Computed values

Formula & Space group & System & Theory & Remark & Result \\
\hline
O_i in a-In-Ga-Zn-O (In:Ga:Zn = 1:1:2) & - & at a site where it rests at charge 0 as a peroxide ion, with O bonded to Ga at 1.97 Å, Ga at 2.05 Å, and O bonded to Ga at 1.92 Å, Zn at 1.95 Å, Fermi level at the conduction band minimum, against ½O2 & HSE06 (relaxed in HSE06) & a learned potential made the glass; not checked against measurements, and a related check on crystals missed; one site in one model & formation energy in charge state 0 0.78 eV \\
Al-doped monoclinic Hf₀.₅Zr₀.₅O₂ (P21/c) with Al on 6.25% of cation sites and charge-compensating vacancies on 1.56% of O sites & - & epitaxially strained to the (111) plane of the polar phase at -2% biaxial strain, in its own lowest-energy orientation, single Hf₁₅Zr₁₅Al₂O₆₃ SQS & r2SCAN+rVV10 & not checked against measurements; the monoclinic phase is strongly distorted & mean static relative permittivity at constant strain 21.7; strain-clamped static permittivity along the film normal, long axis at ~55° and twofold axis at ~55° to the normal, normal within its acute angle 19.5; orientationally averaged ε_∞ 4.63; minimum principal value of the static relative permittivity tensor at fixed strain 15.7; middle principal static relative permittivity at fixed strain 20.8; largest eigenvalue of the static dielectric tensor at fixed strain 28.6 \\
gaseous MoCl4(NMe2)⁻ & - & triplet, anion of: tetrachloro(dimethylamido)molybdenum & ωB97X-D3(BJ) & - & maximum Hirshfeld spin population on a single Cl atom 0.09; Hirshfeld spin population of the NMe2 group 0.00 \\
gaseous WO(OMe)2⁺ & - & doublet, cation of: dimethoxooxotungsten & ωB97X-D3(BJ) & - & Hirshfeld charge on W 1.05 e; Hirshfeld charge of the lone O atom attached to the central W atom -0.24 e; net Hirshfeld charge per methoxo group 0.10 e; W Hirshfeld spin population 0.98; Hirshfeld N_α − N_β for the terminal O on the central W 0.00; Hirshfeld spin population ρ_s of each OCH₃ ligand 0.01 \\
surface reaction CH₃NCH_ads → CH₃N_ads + CH_ads at the Al/Sc-terminated (111) surface of Al₃Sc & - & - & harmonic transition-state theory on rev-vdW-DF2 & this method missed its lab check on barriers & log10 k_f(200 °C) in s⁻¹ 5.3; log10 k_f(300 °C) in s⁻¹ 6.7; log10 k_f(400 °C) in s⁻¹ 7.7; common logarithm of the rate constant of the back reaction in s⁻¹ per site, at 300 °C and unit coverages 0.7 \\
trivalent Si center back-bonded to two Si atoms and one O atom near the Si(001)/HfO₂ interface & - & 0.4 Å into the Si from interface 1, the upper (001) face of Si against HfO2, total charge +1, reaction: among the atoms of Si-H + H in a bond of the channel, a step that breaks Si-H, Si-O and Si-H and forms Si-Si, Si-H, O-H and Hf-O & HSE06 hybrid DFT & one path at one site in one model; a more direct path may be much lower; not checked against measurements & transition-state energy relative to the isolated neutral dangling bond, gas-phase H₂ and a hole at the Si valence-band maximum 0.41 eV \\
bare C54-TiSi2(001) & - & MoOCl4 adsorbed, 1.57 nm² cell & r2SCAN+rVV10 & not checked against measurements; a lower, reacted state exists; the slab has a lower form & molecular E_ads, negative for exothermic adsorption -6.88 eV \\
amorphous In-Zn oxide (In:Zn = 1:2) & - & Zn atom (bonded to 4 O at 1.89 to 2.04 Å), defect-free, quenched sample 1 & HSE06 on r2SCAN geometries & such values missed their lab check; a learned potential made the glass & ⁶⁷Zn NMR quadrupolar coupling parameter C_Q -18.9 MHz \\
a-GaZnO (Ga:Zn = 1:2) & - & Ga atom (bonded to 4 O; to 5 O without the defect; 2.59 Å from the defect) at interstitial H (charge -1; as a hydroxyl; nearest metals Zn at 2.3 Å, Zn at 2.4 Å, Ga at 2.6 Å, Ga at 2.6 Å and Ga at 2.9 Å) & HSE06 on r2SCAN geometries & such values missed their lab check; a learned potential made the glass; metals trap two of the electrons, and in HSE06 such forms are almost never as stable as charge +1 & C_Q(⁷¹Ga) -13.2 MHz \\
amorphous Si₃N₄ with 4.3×10¹⁴ cm⁻² NH₂ and 4.3×10¹⁴ cm⁻² NH & - & reaction N-H* + MoCl5 → N-MoCl4* + HCl at a full inhibitor layer of 1,2,4-triazole (bound by triazole + NH2* → C2H2N3* + NH3; 3.4 per nm²), lateral cell area 1.16 nm², under 10 Pa of gas & transition-state theory on HSE06-D3(BJ)//r2SCAN+rVV10 & not checked against measurements; its edge-sharing tetrahedra may be unusually reactive; one patch of a glass that a learned potential made; the slab has a lower form; with estimated vibrations & log10 of net reaction events per site per second at 250 °C, disregarding competing reactions -15.9; log10 of net reaction events per site per second at 400 °C, disregarding competing reactions -12.7; log10 of net reaction events per site per second at 550 °C, disregarding competing reactions -10.8 \\
bare Ru(0001) & - & tris(dimethylamino)silane adsorbed, 1.01 nm² cell & rev-vdW-DF2//r2SCAN+rVV10 & this method missed its lab check on desorption & molecular E_ads, negative for exothermic adsorption -1.63 eV \\
Zr-substituted perovskite SrTiO₃ (1 Zr on Ti sites per 4 formula units) & - & biaxially strained (111) film, ε = -2%, space group P1 & r2SCAN+rVV10 & not checked against measurements; for one orientation of the dopants & normalised weight w_O at the valence band edge 0.97; fraction of Ti character at the bottom of the conduction band 0.95 \\
reduced-density amorphous InGaZnO₄ (ρ = 5.53 g cm⁻³) & - & Zn atom (with a share of the trapped electrons; neighbours O at 1.99, 2.02 and 2.15 Å; nearest metal Ga at 2.44 Å; 2.67 Å from the defect) at an O vacancy holding one H (charge -1; as H on metal; the missing O was bonded to 2 In and 1 Zn; nearest metals In at 2.0 Å, In at 2.1 Å, Zn at 2.7 Å, Zn at 3.5 Å and In at 3.6 Å) & r2SCAN meta-GGA & such values missed their lab check; a learned potential made the glass; it may ionize in a larger cell; metals trap two of the electrons, and in HSE06 such forms are almost never as stable as charge +1 & ⁶⁷Zn NMR quadrupolar coupling parameter C_Q 37.8 MHz; asymmetry η_Q of the quadrupole coupling tensor 0.11 \\
the gas-phase reaction InMe2(iPr-amd) → InMe2 + iPr-amd & - & iPr-amd: N,N'-diisopropylacetamidinato & a collision-limit estimate on CCSD(T)//PBE0-D3(BJ) & not checked against measurements & log10 of the upper limit to the high-pressure-limit rate constant (s⁻¹) at 200 °C -20.5; log10 of the upper limit to the high-pressure-limit rate constant (s⁻¹) at 300 °C -13.3; log10 of the upper limit to the high-pressure-limit rate constant (s⁻¹) at 400 °C -8.3 \\
fluorinated m-HfO₂(1̄11) with 18.3 F/nm² & - & ligand transfer F* + B(CH3)3 → CH3* + BF(CH3)2, which hands CH3 to a top Hf atom (originally bonded to 5 F and 3 O), periodic surface cell, 1.31 nm² in area & r2SCAN+rVV10 & this method missed its lab check on barriers; the starting site has a lower form; the surface is metastable, as it has a lower form & forward activation barrier starting from the adsorbed reactant 1.29 eV; saddle-point energy relative to the separated reactants 0.89 eV; reverse barrier from the adsorbed products 0.27 eV; overall barrier height with desorption, max(E_j − E_i) for state j after state i 1.29 eV \\
bixbyite In2O3 & Ia-3 & C on O's site, charge +4, C relaxed off the site, like an interstitial beside a vacancy, no free-carrier scattering, 1e20 defects/cm³ & HSE06 (partly with r2SCAN force constants) + T-matrix and Boltzmann transport & the same calculation in r2SCAN missed its lab check on dopants that give free carriers; the defect's scattering is probably a little low; the change in the bonds probably reaches beyond the atoms calculated; rough, as an atom is too loosely held to be harmonic & κ_L at 200 K 12.3 W/(m K); κ_L at 400 K 6.87 W/(m K); κ_L at 600 K 5.06 W/(m K) \\